Calculated properties

Crystal, System, Functional, Remark, E_vac − E_VBM [eV]
WSSe, "freestanding sheet, -0.5% biaxial strain in its plane", GGA-PBE, -, 5.34
GeBiSbTe4, "sheet, +3% uniaxial strain along a shortest lattice vector", GGA-PBE, doubtful, 4.60
ordered Sc2Se1.5Te1.5, freestanding sheet, HSE06 hybrid DFT, -, 5.86
BiSbTe3, "freestanding sheet, -0.75% biaxial strain in its plane", HSE06@PBE, -, 5.17
ordered WS1.5Se0.5, freestanding sheet, DFT-LDA, doubtful, 5.58
HfS2, freestanding sheet, r2SCAN meta-GGA, -, 6.75
MoO2, freestanding sheet, GGA-PBEsol, -, 6.68
GeBiSbSe4, freestanding sheet, WC, doubtful, 4.95